Computed values

| Compound | Case | Functional | Remark | Result |
|---|---|---|---|---|
| bare ruthenium(0001) | reaction Ru(tmm)(CO)3 → Ru(tmm)(CO)2* + CO* (Ru(tmm)(CO)3 = tricarbonyl(trimethylenemethane)ruthenium) at a full inhibitor layer of p-toluidine (bound by toluidine → C7H8N* + ½ H2; 1.9 per nm²), less one molecule per cell,, 1.57 nm² cell | optB88-vdW//r2SCAN+rVV10 | not checked against measurements | reaction energy to the adsorbed products, relative to the separated reactants -3.41 eV |
| bare TiN(100) | reaction CH3S* + H2 → MeSH + H* at a full inhibitor layer of methanethiol (bound by MeSH → CH3S* + ½ H2; 6.2 per nm²), 1.78 nm² cell | RPBE//r2SCAN+rVV10 | r2SCAN+rVV10 missed its lab check on layers' densities and losses | reaction barrier from the adsorbed state 0.88 eV; E_TS relative to the separated reactants 1.14 eV; reaction energy to the adsorbed products, relative to the separated reactants 0.85 eV; energy of the separated products relative to the separated reactants 0.64 eV; product desorption energy -0.21 eV |
| amorphous SiO₂ with 4.1 OH/nm² | reaction O-H* + Ru(EtCp)2 → O-Ru(EtCp)* + EtCpH (Ru(EtCp)2 = bis(ethylcyclopentadienyl)ruthenium) at a full inhibitor layer of (3-aminopropyl)triethoxysilane (bound by APTES + H* → SiC7H18NO2* + C2H6O; 1.4 per nm²), less one molecule per cell,, 1.45 nm² cell, gas at 10 Pa | transition-state theory on ωB97M-V//r2SCAN+rVV10 | not checked against measurements; one patch of a glass that a learned potential made; the slab has a lower form; with estimated vibrations | lg(k_des/s⁻¹) for gaseous product desorption, T = 250 °C 7.1; log10 of the probability of reaction per gas-surface collision at 250 °C -22.2 |
| amorphous HfO₂ with 6.7 OH/nm² | reaction O-H* + Ru(acac)3 → O-Ru(acac)2* + Hacac (Ru(acac)3 = tris(acetylacetonato)ruthenium), 2.39 nm² cell, gas at 10 Pa | transition-state theory on r2SCAN+rVV10 | this method missed its lab check on sticking probabilities; one patch of a glass that a learned potential made | log10 of the net rate per site in s⁻¹ at 150 °C, ignoring competing reactions -2.8; log10 of the net rate per site in s⁻¹ at 250 °C, ignoring competing reactions -2.5; log10 of the net rate per site in s⁻¹ at 350 °C, ignoring competing reactions -2.8; log10 of the net rate per site in s⁻¹ at 450 °C, ignoring competing reactions -3.0 |
| bare TaN(100), cubic phase, distorted | tetrakis(dimethylamido)hafnium adsorbed on a full inhibitor layer of bis(dimethylamino)dimethylsilane (bound by SiMe2(NMe2)2 → SiC4H12N* + C2H6N*; 1.3 per nm²), 1.54 nm² cell | transition-state theory on rev-vdW-DF2//r2SCAN+rVV10 | not checked against measurements; its electronic state is in doubt; the ideal slab's distortion is peculiar to this cell; with estimated vibrations | log10 k_des (k_des in s⁻¹) for desorption of the intact molecule at 150 °C 11.7 |
| Si(100)-(2×1), with one NH2 and one H on each dimer, and every NH2 on the same side of the row | methoxo(methyl)bis(methylcyclopentadienyl)hafnium adsorbed, 1.18 nm² cell | transition-state theory on rev-vdW-DF2//r2SCAN+rVV10 | not checked against measurements; crowded by its periodic images | log10 k_des (k_des in s⁻¹) for desorption of the intact molecule at 150 °C 11.7 |
| a-Si₃N₄ slab terminated by NH₂ (4.3 nm⁻²) and NH (4.3 nm⁻²) | reaction N-H* + NiCp2 → N-Ni(C5H5)* + CpH (NiCp2 = bis(cyclopentadienyl)nickel), 1.16 nm² cell, gas at 10 Pa | transition-state theory on rev-vdW-DF2//r2SCAN+rVV10 | not checked against measurements; its edge-sharing tetrahedra may be unusually reactive; one patch of a glass that a learned potential made; the slab has a lower form | Arrhenius activation energy for desorption of the gaseous product at 250 °C 0.84 eV; lg(k_des/s⁻¹) for gaseous product desorption, T = 250 °C 11.1 |
| bare tungsten(110) | H2 adsorbed on a full inhibitor layer of N,N-dimethylaniline (bound by PhNMe2 → C8H10N* + ½ H2; 2.0 per nm²), 1.48 nm² cell | optB88-vdW//r2SCAN+rVV10 | r2SCAN+rVV10 missed its lab check on layers' densities and losses | non-dissociative adsorption energy (negative if bound) -0.09 eV |
| hydroxylated m-ZrO₂(1̄11) with 4.5 × 10¹⁴ bridging OH/cm² | reaction C2H5O* + H2O → EtOH + OH* at a full inhibitor layer of ethanol (bound by EtOH + OH* → C2H5O* + H2O; 4.5 per nm²), 1.33 nm² cell | r2SCAN+rVV10 | other bonds change too | O–Zr bond length of the newly formed bond in the product 2.18 angstrom |
| model Ru native oxide: disordered RuO₂ overlayer on Ru(0001), 3.8 OH per nm² | reaction O-H* + HfCp(OMe)3 → O-Hf(C5H5)(OMe)2* + MeOH (HfCp(OMe)3 = (cyclopentadienyl)trimethoxohafnium), 1.57 nm² cell | r2SCAN+rVV10 | one patch of a glass that a learned potential made; the path is probably at a poor site | Hf–O bond length of the newly formed bond in the product 2.05 angstrom |
| bare cobalt(0001) | dicarbonyl(cyclopentadienyl)cobalt adsorbed on a full inhibitor layer of aniline (bound by aniline → C6H6N* + ½ H2; 2.0 per nm²), 1.47 nm² cell | transition-state theory on rev-vdW-DF2//r2SCAN+rVV10 | not checked against measurements; the inhibitors move aside, over an unknown barrier; with estimated vibrations | activation energy for molecular desorption from the Arrhenius equation at 250 °C 0.60 eV; log10 k_des (k_des in s⁻¹) for desorption of the intact molecule at 150 °C 10.1; log10 k_des (k_des in s⁻¹) for desorption of the intact molecule at 250 °C 11.4; log10 k_des (k_des in s⁻¹) for desorption of the intact molecule at 350 °C 12.4 |
| bare Cu(111) | reaction CoCp(CO)2 → Co(C5H5)(CO)* + CO* (CoCp(CO)2 = dicarbonyl(cyclopentadienyl)cobalt) at a full inhibitor layer of acetic acid (bound by AcOH → C2H3O2* + ½ H2; 6.7 per nm²), less one molecule per cell,, 1.48 nm² cell, gas at 10 Pa | transition-state theory on optB88-vdW//r2SCAN+rVV10 | not checked against measurements; the inhibitors move aside, over an unknown barrier; the product can fall back, so it assumes a further step that takes 1 s; with estimated vibrations | log10 of the net rate per site in s⁻¹ at 150 °C, ignoring competing reactions -22.6; log10 of the net rate per site in s⁻¹ at 250 °C, ignoring competing reactions -20.9; log10 of the net rate per site in s⁻¹ at 350 °C, ignoring competing reactions -19.6 |
| bare C54-phase TiSi₂(001) | dimethylbis(methylcyclopentadienyl)hafnium adsorbed, 1.57 nm² cell | rev-vdW-DF2//r2SCAN+rVV10 | not checked against measurements; includes a rearrangement of the surface; the slab has a lower form | non-dissociative adsorption energy (negative if bound) -1.52 eV |
| bare molybdenum(110) | reaction MoF6 → MoF4* + F* + F* at a full inhibitor layer of pyridine (bound by pyridine → C5H4N* + ½ H2; 4.6 per nm²), 1.54 nm² cell | rev-vdW-DF2//r2SCAN+rVV10 | not checked against measurements; the inhibitors move aside, over an unknown barrier; the top may be a constrained point on the way into the layer | E_TS relative to the separated reactants -1.04 eV |
| amorphous Al₂O₃ with 7.2 OH/nm² | reaction [C6H5N]H* + MoO2(acac)2 → [C6H5N]MoO2(acac)* + Hacac (MoO2(acac)2 = bis(acetylacetonato)dioxomolybdenum) at a full inhibitor layer of aniline (bound by aniline + OH* → C6H6N* + H2O; 4.5 per nm²), 1.11 nm² cell, gas at 10 Pa | transition-state theory on HSE06-D3(BJ)//r2SCAN+rVV10 | not checked against measurements; from a constrained structure, not a true saddle; one patch of a glass that a learned potential made; the slab has a lower form; with estimated vibrations | log10 of the probability of reaction per gas-surface collision at 250 °C -46.3 |
| amorphous MoO3 with 4.1 OH per nm² (a model of molybdenum's native oxide) | reaction [C5H4N]H* + Ru(EtCp)2 → [C5H4N]Ru(EtCp)* + EtCpH (Ru(EtCp)2 = bis(ethylcyclopentadienyl)ruthenium) at a full inhibitor layer of pyridine (bound by pyridine → C5H4N* + H*; 2.0 per nm²), less one molecule per cell,, 1.46 nm² cell | HSE06-D3(BJ)//r2SCAN+rVV10 | not checked against measurements; a structure isn't fully relaxed; from a constrained structure, not a true saddle; one patch of a glass that a learned potential made | E_TS relative to the separated reactants 2.57 eV; reaction barrier from the adsorbed state 3.55 eV |
| amorphous Ta₂O₅ with 4.7 OH/nm² | MoCl5 adsorbed on a full inhibitor layer of butanethiol (bound by BuSH + OH* → C4H9S* + H2O; 3.1 per nm²), less one molecule per cell,, 1.27 nm² cell | transition-state theory on HSE06-D3(BJ)//r2SCAN+rVV10 | not checked against measurements; one patch of a glass that a learned potential made; the slab has a lower form; with estimated vibrations | activation energy for molecular desorption from the Arrhenius equation at 400 °C 1.47 eV; log10 k_des (k_des in s⁻¹) for desorption of the intact molecule at 250 °C 3.1; log10 k_des (k_des in s⁻¹) for desorption of the intact molecule at 400 °C 6.3; log10 k_des (k_des in s⁻¹) for desorption of the intact molecule at 550 °C 8.3 |